DFT results

## ordered GaAs0.25P0.25Sb0.5 (Pm, monoclinic), neutral native P interstitial, relative to the pure elements, supercell of 32 atoms
r²SCAN+D4 results
remark: doubtful: it includes the strain energy of another functional's geometry
defect formation energy: 2.04 eV

## Co2NiSi6 (P-3m1, trigonal), neutral Si-on-Ni antisite, relative to the pure elements, supercell of 36 atoms
DFT-PBEsol results
remark: doubtful
defect formation energy: 2.86 eV

## LaAu (Cmcm, orthorhombic), neutral B in an interstitial position, in-plane strain: -0.5% biaxial, plane: (001), cell size: 24 atoms, μ_La at the La-rich limit
DFT (LDA) results
remark: doubtful: it includes the strain energy of another functional's geometry
defect formation energy: 1.13 eV

## zinc tin trioxide (R32, rhombohedral), neutral Zn vacancy, relative to the pure elements, supercell of 40 atoms
DFT (LDA) results
remark: doubtful: it includes the strain energy of another functional's geometry
defect formation energy: 6.05 eV

## γ-gallium monoselenide, neutral Ga-on-Se antisite (site 1 of 2), in-plane strain: +2% biaxial, plane: (0001), cell size: 28 atoms, μ_Se at the Se-rich limit
PBE+D3(BJ) results
defect formation energy: 3.94 eV

## TiV3Al2C2 (P3m1, trigonal), neutral Al-on-vanadium antisite (site 1 of 3), relative to the pure elements, supercell of 32 atoms
optB88-vdW results
remark: doubtful: it includes the strain energy of another functional's geometry
defect formation energy: 1.58 eV

## Ga5BAs6 (Pmm2), neutral Ga vacancy (site 1 of 3), 24-atom cell, from the pure elements
WC results
remark: doubtful: it includes the strain energy of another functional's geometry
defect formation energy: 2.68 eV

## ordered Hf0.25Zr0.25Ti0.5Si2 (Cm, monoclinic), neutral Ti-on-Si antisite (site 2 of 6), relative to the pure elements, supercell of 24 atoms
DFT-r2SCAN results
defect formation energy: -0.26 eV

## As2FeAlO6 (R3m, rhombohedral), neutral native O interstitial, relative to the pure elements, supercell of 40 atoms
DFT-PBEsol results
defect formation energy: -0.03 eV

## Al6P4AsSb (Cm, monoclinic), neutral P vacancy (site 4 of 4), relative to the pure elements, supercell of 36 atoms
revTPSS results
remark: doubtful: it includes the strain energy of another functional's geometry
defect formation energy: 4.27 eV

## ordered Hg0.5Zn0.5Te (P-4m2, tetragonal), neutral native Zn interstitial, relative to the pure elements, supercell of 32 atoms
PET-OMAD-S (machine-learned potential) results
defect formation energy: 1.13 eV

## O3-NaCrO2 (R-3m), neutral Na vacancy, 28-atom cell, from the pure elements
DFT-PBEsol results
remark: not the ground state
defect formation energy: 1.43 eV

## Li2ZrTeO6 (R3, rhombohedral), neutral O vacancy (3-fold site), relative to the pure elements, supercell of 40 atoms
DFT-PBE results
remark: doubtful
defect formation energy: 2.82 eV

## TiAl (P-6m2), neutral Ti vacancy, 36-atom cell, Al-rich
PET-OMat-S (machine-learned potential) results
defect formation energy: 1.64 eV

## monoclinic lanthanum orthotantalate, neutral O vacancy (site 4 of 4), relative to the pure elements, supercell of 24 atoms
LAK results
remark: doubtful: it includes the strain energy of another functional's geometry
defect formation energy: 6.84 eV

## barium aluminum niobate (P4/mmm, tetragonal), neutral O vacancy (next to 1 Al and 1 Nb), relative to the pure elements, supercell of 30 atoms
MACE-MPA-0+D3(BJ) (machine-learned potential) results
defect formation energy: 4.99 eV

## MoSiC2 (R3m, rhombohedral), neutral O in an interstitial position, relative to the pure elements, supercell of 28 atoms
DFT-PBE results
defect formation energy: -0.15 eV

## ordered W0.5Mo0.5Si2 (Cmmm, orthorhombic), neutral Si vacancy (next to 3 Mo, 5 Si and 2 W), relative to the pure elements, supercell of 36 atoms
DFT-PBEsol results
defect formation energy: 3.09 eV

## NaS (P31m), neutral S vacancy (site 2 of 2), 36-atom cell, S-rich
MACE-MPA-0 (machine-learned potential) results
defect formation energy: 0.67 eV

## TiSiN2O (P1, triclinic), neutral Ti vacancy, relative to the pure elements, supercell of 30 atoms
DFT (LDA) results
defect formation energy: 13.68 eV

## aluminium nitride (R-3m, rhombohedral), neutral Al vacancy, in-plane strain: +0.8% biaxial, plane: (111), cell size: 32 atoms, μ_N at the N-rich limit
MACE-MPA-0 (machine-learned potential) results
defect formation energy: 4.63 eV

## Ge3Si3N8 (R-3m), neutral Si-on-Ge antisite, 28-atom cell, from the pure elements
DFT (LDA) results
defect formation energy: -2.62 eV

## ordered In0.8Ga0.2As (R3m, rhombohedral), neutral In vacancy (site 2 of 4), relative to the pure elements, supercell of 30 atoms
MACE-MPA-0+D3(BJ) (machine-learned potential) results
defect formation energy: 2.31 eV

## ordered TiS0.5Se1.5 (P3m1, trigonal), neutral H in an interstitial position, relative to the pure elements, supercell of 24 atoms
MACE-MPA-0 (machine-learned potential) results
remark: doubtful: it includes the strain energy of another functional's geometry
defect formation energy: 0.55 eV